Al$_{0.83}$Sc$_{0.17}$N (wurtzite), Lu content 4.17% of cation sites, no applied stress, one SQS realization with cell contents Al$_{38}$Sc$_8$Lu$_2$N$_{48}$, uniformly poled (one domain); r2SCAN+rVV10 (remark: not checked against measurements); elastic constant C11: 336 GPa; elastic constant C12: 145 GPa; elastic constant C13: 127 GPa; elastic constant C33: 274 GPa; elastic constant C44: 104 GPa
ZnO (wurtzite), Cd content 25% of cation sites, no applied stress, one SQS realization with cell contents Zn$_{36}$Cd$_{12}$O$_{48}$, uniformly poled (one domain); DFT (PBEsol) (remark: not checked against measurements; the gap is narrow, which makes responses unsure); elastic constant C11: 180 GPa; elastic constant C12: 116 GPa; elastic constant C13: 105 GPa; elastic constant C33: 182 GPa; elastic constant C44: 30 GPa
noncentrosymmetric orthorhombic Pca2₁ polymorph of Hf$_{0.25}$Zr$_{0.75}$O$_2$, mechanically free, single Zr$_{24}$Hf$_8$O$_{64}$ SQS, monodomain, long axis as 1, polarization as 3, sign of P taken from the fluorite reference; DFT (PBEsol) (remark: not checked against measurements); elastic constant C11: 375 GPa; elastic constant C22: 382 GPa; elastic constant C33: 370 GPa; elastic constant C23: 127 GPa; elastic constant C13: 114 GPa; elastic constant C12: 149 GPa
wurtzite Al0.67Sc0.33N with Y on 16.7% of the cation sites, stress-free, one quasi-random Al24Sc16Y8N48 cell, single domain; r2SCAN meta-GGA (remark: not checked against measurements); elastic constant C11: 254 GPa; elastic constant C12: 145 GPa; elastic constant C13: 127 GPa; elastic constant C33: 170 GPa; elastic constant C44: 94 GPa
wurtzite Al$_{0.75}$Sc$_{0.25}$N in which Be replaces 2.08% of the cations and O replaces 2.08% of the anions, no applied stress, one SQS realization with cell contents Al$_{35}$Sc$_{12}$BeN$_{47}$O, uniformly poled (one domain); r2SCAN meta-GGA (remark: not checked against measurements); elastic constant C11: 324 GPa; elastic constant C12: 143 GPa; elastic constant C13: 125 GPa; elastic constant C33: 246 GPa; elastic constant C44: 106 GPa
Pca2_1 Hf$_{0.5}$Zr$_{0.5}$O$_2$:(Y,Ga) with 6.25% Y and 6.25% Ga on the cation sublattice and 3.12% charge-compensating V_O on the O sublattice, mechanically free, single Hf$_{14}$Zr$_{14}$Y$_2$Ga$_2$O$_{62}$ SQS, monodomain, long axis as 1, polarization as 3, sign of P taken from the fluorite reference; DFT (PBEsol) (remark: not checked against measurements); elastic constant C11: 330 GPa; elastic constant C22: 342 GPa; elastic constant C33: 364 GPa; elastic constant C23: 125 GPa; elastic constant C13: 108 GPa; elastic constant C12: 134 GPa
polar o-HfO$_2$ co-doped on the cation sublattice with Lu (6.25%) and Ta (6.25%), mechanically free, single Hf$_{28}$Lu$_2$Ta$_2$O$_{64}$ SQS, monodomain, long axis as 1, polarization as 3, sign of P taken from the fluorite reference; HSE06 hybrid DFT (remark: not checked against measurements); elastic constant C11: 368 GPa; elastic constant C22: 415 GPa; elastic constant C33: 407 GPa; elastic constant C23: 132 GPa; elastic constant C13: 105 GPa; elastic constant C12: 140 GPa
polar orthorhombic (Pca21) Hf0.5Zr0.5O2 with Al on 6.25% of the cation sites and compensating vacancies on 1.56% of the O sites, (001) film at +1% biaxial strain, one quasi-random Hf15Zr15Al2O63 cell, single domain, axis 1 the long one and 3 along the polarization as counted from fluorite; r2SCAN meta-GGA (remark: not checked against measurements); elastic constant C11: 250 GPa; elastic constant C22: 372 GPa; elastic constant C33: 378 GPa; elastic constant C23: 124 GPa; elastic constant C13: 76 GPa; elastic constant C12: 89 GPa
polar orthorhombic (Pca21) ZrO2 with Y on 6.25% of the cation sites and compensating vacancies on 1.56% of the O sites, with the dopants filling adjacent cation planes in turn, normal to the polar phase's c axis, stress-free, Zr30Y2O63 cell, single domain, axis 1 the long one and 3 along the polarization as counted from fluorite; HSE06 hybrid DFT (remark: not checked against measurements); elastic constant C11: 323 GPa; elastic constant C22: 408 GPa; elastic constant C33: 408 GPa; elastic constant C23: 137 GPa; elastic constant C13: 97 GPa; elastic constant C12: 129 GPa
wurtzite GaN with 16.7% Zn and 16.7% Si on the cation sublattice, film orientation (0001), 0% biaxial strain, single quasi-random Ga$_{32}$Zn$_8$Si$_8$N$_{48}$ supercell, mono-domain; DFT-LDA (remark: not checked against measurements); elastic constant C11: 359 GPa; elastic constant C12: 138 GPa; elastic constant C13: 104 GPa; elastic constant C33: 402 GPa; elastic constant C44: 94 GPa
Al$_{0.67}$Sc$_{0.33}$N (wurtzite), Ga content 8.33% of cation sites, film orientation (0001), +1% biaxial strain, single quasi-random Al$_{28}$Sc$_{16}$Ga$_4$N$_{48}$ supercell, mono-domain; DFT-LDA (remark: not checked against measurements); elastic constant C11: 301 GPa; elastic constant C12: 155 GPa; elastic constant C13: 138 GPa; elastic constant C33: 167 GPa; elastic constant C44: 106 GPa
GaN (wurtzite), Gd content 8.33% of cation sites, film orientation (0001), +2% biaxial strain, single quasi-random Ga$_{44}$Gd$_4$N$_{48}$ supercell, mono-domain; DFT-LDA (remark: not checked against measurements); elastic constant C11: 294 GPa; elastic constant C12: 112 GPa; elastic constant C13: 101 GPa; elastic constant C33: 307 GPa; elastic constant C44: 89 GPa
wurtzite AlN with 16.7% Ca and 16.7% Zr on the cation sublattice, no applied stress, one SQS realization with cell contents Al$_{32}$Ca$_8$Zr$_8$N$_{48}$, uniformly poled (one domain); r2SCAN meta-GGA (remark: not checked against measurements); elastic constant C11: 266 GPa; elastic constant C12: 129 GPa; elastic constant C13: 113 GPa; elastic constant C33: 220 GPa; elastic constant C44: 80 GPa
polar o-Hf$_{0.5}$Zr$_{0.5}$O$_2$ co-doped on the cation sublattice with La (6.25%) and P (6.25%), mechanically free, single Hf$_{14}$Zr$_{14}$La$_2$P$_2$O$_{64}$ SQS, monodomain, long axis as 1, polarization as 3, sign of P taken from the fluorite reference; r2SCAN+rVV10 (remark: not checked against measurements; the polar phase is strongly distorted; a more distorted form of the stress-free polar phase is lower); elastic constant C11: 239 GPa; elastic constant C22: 274 GPa; elastic constant C33: 347 GPa; elastic constant C23: 105 GPa; elastic constant C13: 83 GPa; elastic constant C12: 107 GPa
B4 Al$_{0.67}$Sc$_{0.33}$N with 4.17% As occupancy of the anion site, no applied stress, one SQS realization with cell contents Al$_{32}$Sc$_{16}$N$_{46}$As$_2$, uniformly poled (one domain); DFT-LDA (remark: not checked against measurements); elastic constant C11: 294 GPa; elastic constant C12: 152 GPa; elastic constant C13: 124 GPa; elastic constant C33: 226 GPa; elastic constant C44: 89 GPa
aluminum-doped ZrO$_2$ in the polar Pca2_1 phase, Al on 6.25% of cation sites with compensating V_O on 1.56% of O sites, Zr$_{30}$Al$_2$O$_{63}$ SQS (one configuration), (001) film, in-plane strain -1% biaxial, single domain, long axis labelled 1, polarization axis labelled 3 with its sense taken from the fluorite parent; r2SCAN meta-GGA (remark: not checked against measurements); elastic constant C11: 336 GPa; elastic constant C22: 386 GPa; elastic constant C33: 405 GPa; elastic constant C23: 138 GPa; elastic constant C13: 102 GPa; elastic constant C12: 142 GPa
wurtzite Al$_{0.67}$Sc$_{0.33}$N in which Be replaces 2.08% of the cations and O replaces 2.08% of the anions, no applied stress, one SQS realization with cell contents Al$_{31}$Sc$_{16}$BeN$_{47}$O, uniformly poled (one domain); r2SCAN+rVV10 (remark: not checked against measurements); elastic constant C11: 303 GPa; elastic constant C12: 145 GPa; elastic constant C13: 129 GPa; elastic constant C33: 204 GPa; elastic constant C44: 101 GPa
polar orthorhombic Hf$_{0.5}$Zr$_{0.5}$O$_2$ with both Si substitution (6.25% of cation sites) and uncompensated O-site vacancies (1.56% of O sites), mechanically free, single Hf$_{15}$Zr$_{15}$Si$_2$O$_{63}$ SQS, monodomain, long axis as 1, polarization as 3, sign of P taken from the fluorite reference; r2SCAN+rVV10 (remark: not checked against measurements); elastic constant C11: 311 GPa; elastic constant C22: 387 GPa; elastic constant C33: 392 GPa; elastic constant C23: 137 GPa; elastic constant C13: 99 GPa; elastic constant C12: 127 GPa
wurtzite AlN with 8.33% Zn and 8.33% Si on the cation sublattice, film orientation (0001), -2% biaxial strain, single quasi-random Al$_{40}$Zn$_4$Si$_4$N$_{48}$ supercell, mono-domain; DFT-LDA (remark: not checked against measurements); elastic constant C11: 422 GPa; elastic constant C12: 172 GPa; elastic constant C13: 118 GPa; elastic constant C33: 428 GPa; elastic constant C44: 102 GPa
lanthanum-doped HfO$_2$ in the polar Pca2_1 phase, La on 6.25% of cation sites with compensating V_O on 1.56% of O sites, Hf$_{30}$La$_2$O$_{63}$ SQS (one configuration), (111) film, in-plane strain -3% biaxial, single domain, long axis labelled 1, polarization axis labelled 3 with its sense taken from the fluorite parent; DFT-LDA (remark: not checked against measurements); elastic constant C11: 429 GPa; elastic constant C22: 392 GPa; elastic constant C33: 392 GPa; elastic constant C23: 142 GPa; elastic constant C13: 159 GPa; elastic constant C12: 185 GPa
AlN (wurtzite), La content 8.33% of cation sites, film orientation (0001), +3% biaxial strain, single quasi-random Al$_{44}$La$_4$N$_{48}$ supercell, mono-domain; DFT (PBEsol) (remark: not checked against measurements); elastic constant C11: 274 GPa; elastic constant C12: 98 GPa; elastic constant C13: 104 GPa; elastic constant C33: 240 GPa; elastic constant C44: 100 GPa
wurtzite Ga0.75Sc0.25N with Y on 12.5% of the cation sites, stress-free, one quasi-random Ga30Sc12Y6N48 cell, single domain; r2SCAN meta-GGA (remark: not checked against measurements); elastic constant C11: 255 GPa; elastic constant C12: 138 GPa; elastic constant C13: 119 GPa; elastic constant C33: 200 GPa; elastic constant C44: 76 GPa
wurtzite GaN with Zn on 8.33% of the cation sites and Nb on 4.17% of the cation sites, stress-free, one quasi-random Ga42Zn4Nb2N48 cell, single domain; DFT (PBEsol) (remark: not checked against measurements); elastic constant C11: 321 GPa; elastic constant C12: 127 GPa; elastic constant C13: 98 GPa; elastic constant C33: 348 GPa; elastic constant C44: 84 GPa
gallium-doped ZrO$_2$ in the polar Pca2_1 phase, Ga on 12.5% of cation sites with compensating V_O on 3.12% of O sites, Zr$_{28}$Ga$_4$O$_{62}$ SQS (one configuration), (001) film, in-plane strain 0% biaxial, single domain, long axis labelled 1, polarization axis labelled 3 with its sense taken from the fluorite parent; DFT (PBEsol) (remark: not checked against measurements; the polar phase is strongly distorted); elastic constant C11: 273 GPa; elastic constant C22: 349 GPa; elastic constant C33: 357 GPa; elastic constant C23: 125 GPa; elastic constant C13: 98 GPa; elastic constant C12: 123 GPa